Computed values

1. ordered Ge0.75Si0.25O2 [C2/m, monoclinic], Si-site Sb, 1 out of 4: optB88-vdW (remark: doubtful: it includes the strain energy of another functional's geometry) substitution energy 5.26 eV
2. ordered PtS0.5TeSe0.5 [P3m1, trigonal], S-site I, 1 out of 4: LDA (remark: doubtful: it includes the strain energy of another functional's geometry) substitution energy 0.62 eV
3. B4 Nb1 Y1 [Pmmm, orthorhombic], Nb-site Ta, 1 out of 4: optB88-vdW (remark: doubtful: it includes the strain energy of another functional's geometry) substitution energy 0.05 eV
4. Ga1 In5 S6, In-site Ge (site 2 of 3) in a sheet, 1 out of 15: MACE-MPA-0+D3(BJ) (machine-learned potential) substitution energy 0.75 eV
5. α-SnO, Sn-site Al, 1 out of 16: LDA (remark: doubtful: it includes the strain energy of another functional's geometry) substitution energy -1.61 eV
6. Ga3 N1 P2 [P3m1, trigonal], N-site C, 1 out of 4: LDA substitution energy 2.24 eV
7. Au1 Zr2 [I4/mmm, tetragonal], Au-site Ag, 1 out of 9: r²SCAN (remark: doubtful: it includes the strain energy of another functional's geometry) substitution energy 1.03 eV
8. ordered Mg0.5Hg0.5Se [R3m, rhombohedral], Se-site Br (next to 1 Hg and 3 Mg), 1 out of 14: SCAN (remark: doubtful: it includes the strain energy of another functional's geometry) substitution energy 0.28 eV
9. ordered Ti0.5Zr0.5N [R-3m, rhombohedral], N-site O, 1 out of 14: SevenNet-l3i5 (machine-learned potential) substitution energy -1.39 eV
10. ordered Cd0.25Mg0.75O [Amm2, orthorhombic], Cd-site In, 1 out of 4: r²SCAN (remark: doubtful: it includes the strain energy of another functional's geometry) substitution energy -0.02 eV
11. Hf1 S4 Sn1 [P3m1, trigonal], Hf-site In, 1 out of 4: LDA (remark: doubtful: it includes the strain energy of another functional's geometry) substitution energy 4.61 eV
12. KHgAs [P63/mmc], Al substituting for Hg, 1 in 8: PBEsol substitution energy 0.32 eV
13. HfSn3O8 [C222], Sb substituting for Sn (site 2 of 2), 1 in 12: r²SCAN (remark: doubtful: two programs disagree under PBEsol) substitution energy 2.11 eV
14. Ga1 In1 O6 Zn3 [R3m, rhombohedral], In-site Mg, 1 out of 4: PET-OMat-S (machine-learned potential) substitution energy -1.00 eV
15. C1 Ge3 Si4 [P-43m, cubic], Ge-site P, 1 out of 12: PBE (remark: doubtful: it includes the strain energy of another functional's geometry) substitution energy -0.40 eV
16. K1 La1 O6 Ti2 [Pmm2, orthorhombic], O-site N (site 4 of 4), 1 out of 24: MACE-MPA-0 (machine-learned potential) substitution energy 4.67 eV
17. iodargyrite (AgI), I-site Br, 1 out of 18: PBEsol substitution energy -0.03 eV
18. ordered In0.5Ga0.5S0.25Se0.75 [P3m1, trigonal], In-site Co (next to 1 Ga and 3 Se), 1 out of 8: PBE+D3(BJ) (remark: doubtful) substitution energy 1.68 eV
19. Ag1 Ca1 [Cmcm, orthorhombic], Ag-site Ga, 1 out of 12: SevenNet-0 (machine-learned potential) substitution energy -0.13 eV
20. In1 N3 Sc2 [P-3m1, trigonal], N-site S (next to 6 Sc), 1 out of 12: PBEsol substitution energy 1.31 eV
21. Cu2ZnSnS4 [I-4], Cd substituting for Cu (site 2 of 2), 1 in 8: PET-MAD-S 1.6+D3(BJ) (machine-learned potential) substitution energy -0.06 eV
22. Al1 C4 Si1 Ti6 [P-6m2, hexagonal], C-site O (site 1 of 2), 1 out of 16: PBEsol substitution energy -3.79 eV
23. Ga4Al4P3As5 [Pm], Si substituting for P (next to 2 Al and 2 Ga), 1 in 6: MACE-MPA-0 (machine-learned potential) substitution energy 1.66 eV
24. Ge2 Pd1 Pt3 Si2 [Pm, monoclinic], Si-site Ga (8-fold site), 1 out of 8: PBE (remark: doubtful: it includes the strain energy of another functional's geometry) substitution energy -0.21 eV
25. Co2 Ni1 Si3 V3 [P3m1, trigonal], Ni-site Zn, 1 out of 4: PBE substitution energy 2.16 eV
26. Hf6CN5 [P-3m1], O substituting for N (site 1 of 3), 1 in 15: MACE-MPA-0 (machine-learned potential) substitution energy -1.42 eV
27. ordered AlP0.75As0.25 [P-4m2, tetragonal], P-site Ge (site 2 of 2), +1.5% (001) epitaxial strain, dopant fraction 1/12: PBE substitution energy 2.29 eV
28. PbGe3 [P-4m2], Sb substituting for Pb, 1 in 8: RPBE (remark: doubtful: it includes the strain energy of another functional's geometry) substitution energy -0.32 eV
29. Hf1 S2 Se2 Sn1 [Pm, monoclinic], Hf-site Ti, 1 out of 4: PBE+D3(BJ) substitution energy 0.88 eV
30. GaAlN2 [P1], As substituting for N (site 3 of 6), 1 in 12: r²SCAN substitution energy 4.87 eV
31. CuGaTe2 [R3m], Pb substituting for Cu, 1 in 7: PBE (remark: doubtful: it includes the strain energy of another functional's geometry) substitution energy 0.77 eV
32. C15 NaPt2, Na-site Sr, 1 out of 8: PBE (remark: doubtful) substitution energy -2.01 eV